Simulation summary

amorphous In-Ga-Zn-O (In:Ga:Zn = 1:3:6), O atom (bonded to 2 Ga and 1 Zn; 3.15 Å from the defect) at an O vacancy holding two H (charge +2; as one H on metal and a hydroxyl; the missing O was bonded to 2 Ga and 1 Zn; nearest metals Ga at 1.8 Å, Ga at 1.9 Å, Zn at 2.6 Å, Zn at 3.2 Å and Ga at 3.4 Å)
functional: r²SCAN
remark: not checked against measurements; a learned potential made the glass; without the cell's charged background, about 0.2 eV higher per unit of positive charge; with the core hole its sign may differ
initial-state O 1s binding-energy shift (relative to its element's mean in the defect-free film): -0.45 eV
initial-state O 1s binding-energy shift (relative to the same atom without the defect): 0.13 eV

a-GaZnO (Ga:Zn = 1:5), O atom (bonded to 3 Zn; 3.91 Å from the defect) at interstitial H (charge -1; as a hydroxyl; nearest metals Zn at 2.4 Å, Zn at 2.5 Å, Zn at 2.5 Å, Zn at 2.8 Å and Zn at 3.1 Å)
functional: r²SCAN
remark: not checked against measurements; a learned potential made the glass; it may ionize in a larger cell; metals trap two of the electrons, and in HSE06 such forms are almost never as stable as charge +1; without the cell's charged background, about 0.2 eV higher per unit of positive charge; with the core hole its sign may differ
initial-state O 1s binding-energy shift (relative to its element's mean in the defect-free film): -0.89 eV
initial-state O 1s binding-energy shift (relative to the same atom without the defect): 0.03 eV

amorphous In-Ga-Zn-O (In:Ga:Zn = 1:4:1), O atom (bonded to 1 In and 2 Ga; 2.53 Å from the defect) at an O vacancy (charge +2; the missing O was bonded to 2 Ga and 1 Zn; nearest metals Ga at 1.6 Å, Ga at 2.4 Å, Zn at 2.7 Å, Ga at 3.0 Å and Ga at 3.5 Å)
functional: r²SCAN
remark: not checked against measurements; a learned potential made the glass; includes a lasting rearrangement of the glass; without the cell's charged background, about 0.2 eV higher per unit of positive charge; with the core hole its sign may differ
initial-state O 1s binding-energy shift (relative to its element's mean in the defect-free film): 0.35 eV
initial-state O 1s binding-energy shift (relative to the same atom without the defect): 0.55 eV

amorphous In-Ga oxide (In:Ga = 1:2), O atom (bonded to 1 In and 2 Ga; 3.20 Å from the defect) at an O vacancy (charge 0; the missing O was bonded to 2 In and 1 Ga; nearest metals In at 1.8 Å, Ga at 1.8 Å, In at 2.5 Å, Ga at 3.6 Å and Ga at 3.6 Å)
functional: r²SCAN
remark: not checked against measurements; a learned potential made the glass; with the core hole its sign may differ
initial-state O 1s binding-energy shift (relative to its element's mean in the defect-free film): -0.61 eV
initial-state O 1s binding-energy shift (relative to the same atom without the defect): 0.06 eV